DFT results

HSE06+D3 gives magnesium metagermanate (P2_1/m, no. 11) (ε = +3% along [010], all other strain components zero) a mean nearest-neighbor separation of 1.794 Å, a shortest Ge–neighbor distance in the first coordination shell of 1.720 Å and a maximum distance from Ge to its first-shell neighbors of 1.792 Å. r²SCAN+D3(BJ) predicts that Au2ClF3 (C2, no. 5) (+1.8% [001]/[010] shear strain) has a mean nearest-neighbor separation of 2.105 Å, a shortest F–neighbor distance in the first coordination shell of 2.018 Å and a maximum distance from F to its first-shell neighbors of 2.209 Å. r2SCAN predicts that TaNb5C6 (Amm2, no. 38) (lattice parameters set to TaNb5N6 values) has a mean nearest-neighbor separation of 2.227 Å and a mean distance between the carbon site and the 6 closest atoms of 2.230 Å. HSE06 predicts that K3TeO3F3 (R3, no. 146) (+3% (0001) biaxial strain, out-of-plane dimension fixed) has a mean nearest-neighbor separation of 2.173 Å, a shortest F–neighbor distance in the first coordination shell of 2.022 Å and a maximum distance from F to its first-shell neighbors of 2.022 Å. PBEsol predicts that CoPtPdCu (P4mm, no. 99) (120-degree spiral spin configuration) has a mean nearest-neighbor separation of 2.597 Å. r2SCAN gives TiGeO4 (I-4m2, no. 119) (lattice parameters set to TiVO4 values) a mean nearest-neighbor separation of 1.897 Å and a mean distance between the germanium site and the 6 closest atoms of 1.899 Å. r2SCAN predicts that Ti3Rh2Cu2Al (Pmm2, no. 25) (+2.4% (001) biaxial strain, out-of-plane dimension fixed) has a mean nearest-neighbor separation of 2.524 Å, a shortest Ti–neighbor distance in the first coordination shell of 2.487 Å and a maximum distance from Ti to its first-shell neighbors of 3.170 Å. r2SCAN predicts that Nb4Ni3Rh5 (Pm, no. 6) (lattice parameters set to Nb4Co5Ni3 values) has a mean nearest-neighbor separation of 2.395 Å and a mean distance between the rhodium site and the 6 closest atoms of 2.422 Å. r²SCAN+D3(BJ) predicts that zirconium pentatelluride (Cmcm, no. 63) (ε = +1.5% along [001], all other strain components zero) has a mean nearest-neighbor separation of 2.885 Å, a shortest Zr–neighbor distance in the first coordination shell of 2.964 Å and a maximum distance from Zr to its first-shell neighbors of 3.001 Å. r2SCAN gives Lu3NbO7 (Cmcm, no. 63) (lattice parameters set to La3NbO7 values) a mean nearest-neighbor separation of 2.153 Å and an avg. 1NN shell distance (Lu site) of 2.496 Å. r2SCAN gives VCrP8 (C2) a mean nearest-neighbor separation of 2.227 Å. r2SCAN gives Mo2GaC MAX phase (ε = +1.5% along [11-20], all other strain components zero) a mean nearest-neighbor separation of 2.275 Å, a shortest Ga–neighbor distance in the first coordination shell of 2.761 Å and a maximum distance from Ga to its first-shell neighbors of 3.109 Å. HSE06 gives Ba3SSe2 (Immm, no. 71) (+3% [001]/[100] shear strain) a mean nearest-neighbor separation of 3.206 Å, a shortest Se–neighbor distance in the first coordination shell of 3.240 Å and a maximum distance from Se to its first-shell neighbors of 3.372 Å. PBEsol predicts that URuGa5 (P4/mmm, no. 123) (+1.2% [110]/[001] shear strain) (remark: not the ground state) has a mean nearest-neighbor separation of 2.630 Å, a shortest U–neighbor distance in the first coordination shell of 2.922 Å and a maximum distance from U to its first-shell neighbors of 3.334 Å. r2SCAN gives lutetia (Cmcm, no. 63) (-3% (010) biaxial strain, out-of-plane dimension fixed) a mean nearest-neighbor separation of 2.168 Å, a shortest Lu–neighbor distance in the first coordination shell of 2.127 Å and a maximum distance from Lu to its first-shell neighbors of 2.595 Å. PBEsol predicts that Pt7LiCu4 (Pmm2) (on the lattice of Ni7LiCu4) has a mean nearest-neighbor separation of 2.386 Å and a mean distance between the platinum site and the 12 closest atoms of 2.500 Å.